First-principles data

We ran RPBE//rev-vdW-DF2 on the reaction SiCl(CH3)3* → Si(CH3)3* + Cl* on Ir(111) (remark: not checked against measurements) and found that its ΔE_rxn (species adsorbed separately) is -0.22 eV.

We ran DD-PBE0 on HSE06 geometries on substitutional Cd in c-elemental silicon (charge +1, spin 3/2, about Td symmetry, nucleus: Si with 4 Si at 2.35 to 2.36 Å, 5.97 Å from the atom with the most spin, mean of 12 alike) and found that its ∫(ρ↑ − ρ↓) dV over the atom's Voronoi cell is 0.035 electrons.

When Cl loss from SiClCH3* to give SiCH3* and Cl* on the Si-terminated (210) facet of TiSi (axis convention b < c < a) is calculated with rev-vdW-DF2, the stretched Si-Cl bond length in the TS geometry (bond breaking) is 2.74 angstrom, the magnitude of the TS imaginary frequency with the slab atoms held fixed is 70 1/cm, the transition-state net Bader charge of the adsorbate is -0.55 e and the zero-point energy contribution to the forward activation barrier is -0.01 eV.

We ran HSE06 on r²SCAN geometries on a Zn atom (bonded to 4 O; 1.68 Å from the defect) at an O vacancy (charge 0; the missing O was bonded to 2 In, 1 Ga and 1 Zn; nearest metals Zn at 1.7 Å, Ga at 1.7 Å, In at 2.6 Å, In at 3.0 Å and In at 3.7 Å) in amorphous oxide with a metal composition of In:Ga:Zn = 3:2:1 (remark: such values missed their lab check; a learned potential made the glass; the sign means little, as η is near 1) and found that its ⁶⁷Zn quadrupole coupling C_Q (eQV_zz/h) is -13.2 MHz.

We ran r²SCAN+rVV10 on a lone calcium (Ca) atom on free-standing monolayer hexagonal BN with a single B vacancy whose 3 surrounding atoms are O-substituted (remark: this method missed its lab check) and found that its maximum binding energy over all sites, relative to the free atom (positive = bound) is 0.78 eV, its transition-state energy for penetration relative to the free atom is 1.91 eV, its energy at the most stable site relative to bulk Ca is 1.46 eV, its transition-state energy for passing through the sheet, relative to bulk Ca is 4.14 eV, its relative energy of the deepest site (zero: adatom on pristine sheet) is -0.58 eV and its ΔE_TS for passing through the sheet (ref. adatom on pristine sheet) is 2.10 eV.

When 3-hexyne adsorbed on bare C54 TiSi2(001) surface (surface cell area 1.57 nm²) is calculated with r²SCAN+rVV10 (remark: not checked against measurements; the adsorbed molecule has a nearly broken bond; the slab has a lower form), the molecular E_ads, negative for exothermic adsorption is -3.01 eV.

We ran r²SCAN+rVV10 on r²SCAN geometries on one impact of a neutral 75 eV Ar atom on uncovered Cu(111) substrate (at normal incidence, aiming point 0.1 Å from the highest Cu atom, line of incidence 0.10 Å from surface Cu and 1.36 Å from Cu at a depth of 2.1 Å, substrate at 0 K, when the force on the projectile peaks) (remark: not checked against measurements; the pseudopotentials make the closest collision's repulsion too high; one trajectory, not a mean) and found that its PE vs. resting slab + distant projectile is 46.54 eV.

We ran binary-encounter-Bethe (BEB) theory on Hartree-Fock orbitals with an ωB97M-V threshold on gaseous Ru(CO)3(CNMe) (name: tricarbonyl(methyl isocyanide)ruthenium) (remark: not checked against measurements; Hartree-Fock's electronic state may differ from DFT's) and found that its total electron-impact ionization cross section at 8 eV is 0.116 Å², its total electron-impact ionization cross section at 10 eV is 0.703 Å², its total electron-impact ionization cross section at 12 eV is 1.62 Å², its total electron-impact ionization cross section at 15 eV is 2.97 Å², its total electron-impact ionization cross section at 20 eV is 6.08 Å² and its total electron-impact ionization cross section at 30 eV is 12.0 Å².